crystal & space group & case & functional & result \\
\hline
cubic BaSrSi & F-43m & - & HSE06 & a-axis lattice constant 7.836 Å; mass density 3.493 g cm⁻³; average nearest-neighbor distance 3.393 Å \\
Mg5S3Se2 & Cm & +2.4% biaxial strain in the (001) plane & r2SCAN & a-axis lattice constant 13.88 Å; b-axis lattice constant 4.182 Å; c-axis length 9.970 Å; mass density 2.548 g cm⁻³; average nearest-neighbor distance 2.490 Å; shortest Mg–neighbor distance in the first coordination shell 2.463 Å \\
trigonal CaInVF$_6$ & P312 & - & HSE06 & a-axis lattice constant 5.726 Å; mass density 3.202 g cm⁻³; average nearest-neighbor distance 2.082 Å; shortest Ca–neighbor distance in the first coordination shell 2.268 Å; maximum first-shell bond length around calcium 2.268 Å \\
orthorhombic Cs$_4$Zn$_2$SnSi & Amm2 & - & HSE06 & a-axis lattice constant 6.876 Å; b-axis lattice constant 11.91 Å; c-axis length 8.195 Å; mass density 4.005 g cm⁻³; average nearest-neighbor distance 3.145 Å \\